Simulation summary

[r²SCAN] wurtzite AlN in P63mc, Tc on Al's site, net spin 1 μB at charge +1 and 0 μB at charge 0 (remark: such barriers missed their lab check, and real ones can be far lower): height of the crossing point above the initial-state minimum in the configuration coordinate diagram, electron capture at q = +1 = 1.75 eV, ΔEb for e⁻ capture (Marcus), initial charge state +1 = 1.29 eV, Eb (Marcus), hole capture, q = 0 = 1.17 eV
[DD-r2SCAN] 3C-CSi in F-43m, interstitial silicon, μ_tot(q = +4) = 0 μB, μ_tot(q = +3) = 1 μB (remark: from an extrapolated curve; such barriers missed their lab check, and real ones can be far lower): height of the crossing point above the initial-state minimum in the configuration coordinate diagram, electron capture at q = +4 = 1.31 eV, classical thermal barrier for hole capture from the 1D configuration-coordinate model, starting charge state +3 = 1.62 eV